- ScBr$_3$* → ScBr$_2$* + Br* on Sc-precovered Al/Sc-terminated Al$_3$Sc(111) (10.3 Sc/nm²), in-plane cell area 1.16 nm²: rev-vdW-DF2 (remark: this method missed its lab check on clean surfaces' barriers) transition-state energy relative to the gas-phase reactant -3.99 eV, transition-state destabilization relative to the clean surface, both energies referenced to the gas (positive = less stable) -1.57 eV
- an adlayer of Al(CH3) on Ir(100), 1.19 nm² cell: rev-vdW-DF2 work function Φ at 9.2 nm⁻² 4.96 eV, average net Bader charge on each adsorbate at 9.2 nm^-2 1.37 e, work function Φ at 10.1 nm⁻² 4.90 eV, average net Bader charge on each adsorbate at 10.1 nm^-2 1.37 e
- additional iridium atom in the amorphous GeSe$_2$ matrix, q = 0, average of the lowest-energy sites of the cells: r²SCAN+rVV10 on r²SCAN geometries (remark: not checked against measurements; a learned potential made the glass; the guest binds to a flaw of the glass in some cells) E$_{sol}$ (ref. bulk Ir) -0.43 eV, E$_{sol}$ (ref. free Ir atom) -8.01 eV
- indium gallium oxide (amorphous, 1 In per 5 Ga), O atom (neighbours Ga at 1.84 Å (which has 4 O), Ga at 1.88 Å (4 O), In at 2.26 Å (6 O); 3.8 Å from the defect) at an O vacancy holding one H (charge +1; as H on metal; the missing O was bonded to 3 Ga; nearest metals Ga at 1.5 Å, Ga at 1.9 Å, Ga at 3.4 Å, Ga at 3.6 Å and Ga at 3.6 Å): LAK ΔSCF on r²SCAN geometries (remark: not checked against measurements; a learned potential made the glass; includes a lasting rearrangement of the glass; without the cell's charged background, about 0.2 eV higher per unit of positive charge) ΔBE(O 1s) relative to the O mean in the defect-free film 0.29 eV
- vacancy-compensated Ga-doped Pca2₁ Hf$_{0.75}$Zr$_{0.25}$O$_2$, Ga on 12.5% of cation sites and vacancies on 3.12% of O sites, zero pressure, one Hf$_{21}$Zr$_7$Ga$_4$O$_{62}$ SQS: r²SCAN+rVV10 crystal volume per cation-sublattice site 33.15 Å^3, average polar anion displacement relative to the fluorite structure 0.194 Å
- the reaction Hf(NH2)I4* → HfI4* + NH2* on Hf/N-terminated HfN(100): optB88-vdW//rev-vdW-DF2 (remark: the same calculation in rev-vdW-DF2 missed its lab check) activation barrier relative to the adsorbed reactant 1.00 eV
- additional molybdenum atom in the amorphous Ge$_2$As$_3$Se$_5$ matrix, q = +1, mean over supercells: r²SCAN+rVV10 on r²SCAN geometries (remark: not checked against measurements; a learned potential made the glass; the guest binds to a flaw of the glass in some cells) effective migration barrier over 10 Å, measured from the lowest site 2.00 eV
- low quartz (silica), F–vacancy complex (F$_\text{O}$–V$_\text{O}$), total magnetic moment 0 μB for q = +1 and 1 μB for q = 0: DFT-HSE06 (remark: one vibration describes it poorly; such barriers missed their lab check, and real ones can be far lower) electron capture barrier from Marcus theory (initial charge state +1) 0.03 eV, Marcus-theory energy barrier to hole capture, initial charge 0 0.84 eV